We ran r2SCAN+SOC on a neutral Al vacancy (site 2 of 5) in Pt3NiCuAl7 (Amm2) (24-atom cell, from the pure elements) (remark: doubtful: it includes the strain energy of another functional's geometry) and found that its ΔE_f is 2.60 eV.

We ran PET-OMat-S (machine-learned potential) on a neutral gallium vacancy defect (site 4 of 7) in ordered Ga0.875Al0.125P (No. 160) (supercell size: 48 atoms, reference: pure elements) and found that its ΔE_f is 4.16 eV.

When a neutral Ti-on-Ge antisite in HfTiGe (P4/nmm) (24-atom cell, from the pure elements) is calculated with PET-OMat-S (machine-learned potential), the ΔE_f is 3.21 eV.

We ran PBEsol on a neutral tungsten vacancy defect (next to 1 Ga and 9 Si) in W2GaSi3 (No. 99) (supercell size: 24 atoms, reference: pure elements) and found that its ΔE_f is 3.70 eV.

We ran PBEsol on a neutral nitrogen vacancy defect (site 5 of 5) in Ga6N5Sb (No. 6) (supercell size: 24 atoms, reference: pure elements) (remark: doubtful) and found that its ΔE_f is 1.81 eV.

We ran SevenNet-0+D3(BJ) (machine-learned potential) on a neutral In vacancy (site 1 of 2) in CaIn2SnO6 (R3) (30-atom cell, from the pure elements) (remark: doubtful: the cell, or its vacuum, may be too small for this result) and found that its ΔE_f is 7.88 eV.

We ran HSE06 on a neutral Se vacancy (site 4 of 4) in a sheet of Hf3TaSe8 (36-atom cell, from the pure elements) (remark: doubtful: it includes the strain energy of another functional's geometry) and found that its ΔE_f is 2.71 eV.

We ran PBEsol on a neutral Hf vacancy in MgHfRh4Zn2 (P4/mmm) (32-atom cell, from the pure elements) and found that its ΔE_f is 5.34 eV.